First-principles data

Task: estimate the DFT (PBE) result for YI3 in P-31m (on the lattice of BiI3).
Answer: calculated bandgap energy 2.6 eV

Q: What does DFT (PBEsol) give for InScO<sub>3</sub> in R3c (+2% (0001) biaxial strain)?
A: The ΔE vs. the undeformed cell is 9.463 meV atom⁻¹ and the mean biaxial stress (tension positive) is 6.316 GPa.